Simulation summary

| Crystal | Symmetry | Functional | Result |
|---|---|---|---|
| ZnRhMg6Ba2 | R-3m, #166 | r2SCAN | plasma frequency 2.65 eV; root mean square (RMS) electron velocity on the Fermi surface 3.71 ×10⁵ m/s; product of resistivity and mean free path 27.7 ×10⁻¹⁶ Ω m²; lowest plasma frequency ωp 2.51 eV; max. plasma freq. 2.90 eV; ρ × λ (best axis) 23.9 ×10⁻¹⁶ Ω m² |
| ordered Ba0.5Sr1.5Ag | C2/m, #12 | r2SCAN | plasma frequency 2.14 eV; root mean square (RMS) electron velocity on the Fermi surface 3.28 ×10⁵ m/s; product of resistivity and mean free path 38.7 ×10⁻¹⁶ Ω m²; lowest plasma frequency ωp 2.03 eV; max. plasma freq. 2.33 eV; ρ × λ (best axis) 34.7 ×10⁻¹⁶ Ω m² |
| PtCa2Sb2 | C2/m, #12 | r²SCAN+rVV10 | plasma frequency 2.21 eV; root mean square (RMS) electron velocity on the Fermi surface 4.03 ×10⁵ m/s; product of resistivity and mean free path 44.0 ×10⁻¹⁶ Ω m²; lowest plasma frequency ωp 1.53 eV; max. plasma freq. 2.70 eV; ρ × λ (best axis) 32.5 ×10⁻¹⁶ Ω m² |
| Y3GeN | Cmcm | r2SCAN | plasma frequency 2.77 eV; root mean square (RMS) electron velocity on the Fermi surface 3.29 ×10⁵ m/s; product of resistivity and mean free path 25.0 ×10⁻¹⁶ Ω m²; lowest plasma frequency ωp 1.01 eV; max. plasma freq. 4.36 eV; ρ × λ (best axis) 11.3 ×10⁻¹⁶ Ω m² |
| Ca8ZnAl2 | C2/m | r2SCAN | plasma frequency 0.89 eV; root mean square (RMS) electron velocity on the Fermi surface 2.06 ×10⁵ m/s; product of resistivity and mean free path 145 ×10⁻¹⁶ Ω m²; lowest plasma frequency ωp 0.62 eV; max. plasma freq. 1.04 eV; ρ × λ (best axis) 107 ×10⁻¹⁶ Ω m² |
| NiBa3 | Cmcm, #63 | r²SCAN+rVV10 | plasma frequency 1.66 eV; root mean square (RMS) electron velocity on the Fermi surface 2.46 ×10⁵ m/s; product of resistivity and mean free path 46.3 ×10⁻¹⁶ Ω m²; lowest plasma frequency ωp 1.25 eV; max. plasma freq. 2.24 eV; ρ × λ (best axis) 25.4 ×10⁻¹⁶ Ω m² |
| PdFeBa2O6 | Fm-3m, #225 | r²SCAN+U | plasma frequency 1.18 eV; root mean square (RMS) electron velocity on the Fermi surface 1.24 ×10⁵ m/s; product of resistivity and mean free path 45.9 ×10⁻¹⁶ Ω m²; current spin polarisation P -100 % |
| In2Mn3O8 | P-1, #2 | r²SCAN+U | plasma frequency 1.25 eV; root mean square (RMS) electron velocity on the Fermi surface 1.74 ×10⁵ m/s; product of resistivity and mean free path 61.8 ×10⁻¹⁶ Ω m²; lowest plasma frequency ωp 0.58 eV; max. plasma freq. 1.80 eV; ρ × λ (best axis) 35.3 ×10⁻¹⁶ Ω m² |